Simulation summary

According to HSE, AgInGeSe4 (space group I-4) has a calculated least direct gap of 2.01 eV and a calculated band gap with spin-orbit coupling of 1.92 eV. Experimentally, AgInGeSe4 (tetragonal) has a band gap of 1.58 eV.
At the r²SCAN level, Y2Co2Al (space group Immm) shows a resistivity times mean free path along worst axis of 32.1 ×10⁻¹⁶ Ω m² and a spin polarisation of current of 48 %.
According to r2SCAN+rVV10, K2Cu2UTe4 (space group C2/m) has a quadrupole coupling size (Cu) of 7.60 MHz and a highest NQR line (Cu) of 4.30 MHz.
According to r2SCAN shifted to the HSE06 gap + SOC, Rb4La3BiS8 (space group R-3m) has an onset of direct absorption at 1 per μm of 3.06 eV, a calculated onset above band gap of 0.16 eV, an onset of direct absorption at 10 per μm of 3.12 eV, a direct absorption at 589 nm of 0.00 per μm and an efficiency of an ideal solar cell 0.5 μm thick by direct absorption of 3.7 %.
According to r²SCAN, RhHf2N2 (space group I4/mmm) has a volume of 12.3 Å³ per atom.
According to r2SCAN+rVV10, K6MnTe4 (space group P63mc) has a nearest neighbours (Mn–Te) of 2.77 Å and a nearest neighbours (K–Te) of 3.41 Å.
According to r²SCAN, MoZn3 (space group Pm-3m) has a nearest neighbours (Mo–Zn) of 2.70 Å.
According to r²SCAN, Ba6IrPt2 (space group R-3) has an electrons outside the atoms per formula unit of 0.09.
According to r²SCAN, Nb6VAu (space group Cmmm) has a nearest neighbours (Nb–V) of 2.71 Å, a nearest neighbours (Nb–Nb) of 2.79 Å and a nearest neighbours (Nb–Au) of 2.86 Å.
At the r²SCAN level, Sr2Rh12P7 (space group P-3) shows a reflectance (450 nm) of 52 %, a reflectance (550 nm) of 51 %, a reflectance (633 nm) of 54 % and a reflectance (650 nm) of 54 %.
According to r²SCAN, Pd2CuSn (space group Pmma) has a states at Fermi level with spin-orbit coupling of 0.56 per eV per atom.
At the r²SCAN level, Y3Co7Zn2 (space group R-3m) shows a plasma frequency of 3.06 eV, a rms Fermi velocity of 3.47 ×10⁵ m/s, a resistivity times mean free path of 21.1 ×10⁻¹⁶ Ω m², a lowest plasma frequency of 2.86 eV, a highest plasma frequency of 3.43 eV and a resistivity times mean free path along best axis of 20.5 ×10⁻¹⁶ Ω m².
According to r2SCAN+U shifted to the HSE06 gap, NiAlCrO4 (space group P41) has a refractive index at long wavelengths of 1.97, an electronic permittivity of 3.89, a refractive index at 589 nm of 2.02, a birefringence at long wavelengths of 0.004, a birefringence at 589 nm of 0.006 and a Abbe number of 30.
At the r2SCAN+U level, Ca3Cr2O8 (space group C2) shows an effective density of valence states at 300 K of 4.9e+20 per cm³, a distance to the next valence band of its spin of 0.10 eV and a distance to the valence top of the other spin of 2.12 eV.
At the r²SCAN level, VCo2Ga3 (space group P4/mmm) shows an energy of formation of -0.20 eV per atom.
According to r2SCAN+rVV10, Na2BaCeSe4 (space group P2/m) has a hole mass (at 16° from the normal to the ab plane) of 0.57 m_e, a hole mass (along b) of 2.9 m_e and a hole mass (at 16° from a) of 4.5 m_e.
According to r²SCAN, ScHf5Co6 (space group Immm) has a resistivity times mean free path along worst axis of 19.0 ×10⁻¹⁶ Ω m² and a spin polarisation of current of 69 %.
According to r2SCAN+rVV10, Ba3YSe4 (space group Cmmm) has a nearest neighbours (Y–Se) of 2.95 Å and a nearest neighbours (Ba–Se) of 3.19 Å.
At the r²SCAN level, MgInF6 (space group Fm-3m) shows a field gradient Vzz (Mg) of 0.00 ×10²¹ V/m², a field gradient Vzz (In) of 0.00 ×10²¹ V/m², a field gradient Vzz (F) of 5.66 ×10²¹ V/m² and a field gradient's asymmetry (F) of 0.00.
At the r2SCAN+rVV10 level, telluronevskite (Bi3TeSe2) (space group P-3m1) shows a field gradient Vzz (Te) of -1.26 ×10²¹ V/m² and a field gradient's asymmetry (Te) of 0.00.
According to r2SCAN+rVV10, TeO2 (space group P-1) has an electrons per atom (filled shells, Te 5s) of 1.5, a band centre from the valence band top (filled shells, Te 5s) of -8.45 eV, an electrons per atom (filled shells, Te 5p) of 1.8, a band centre from the valence band top (filled shells, Te 5p) of -4.64 eV, an electrons per atom (filled shells, O 2p) of 5.0 and a band centre from the valence band top (filled shells, O 2p) of -3.15 eV.
According to r²SCAN, Hf2VMn3 (space group R-3m) has a reflectance (450 nm) of 56 %, a reflectance (550 nm) of 55 %, a reflectance (633 nm) of 52 % and a reflectance (650 nm) of 53 %.
According to r²SCAN, BaRuTeO6 (space group P312) has a distance to the next valence band of its spin of 0.63 eV.
At the r²SCAN level, Mg2HfPd3 (space group Cmmm) shows a permittivity at 633 nm (ε1) of -6.8 and a permittivity at 633 nm (ε2) of 9.0.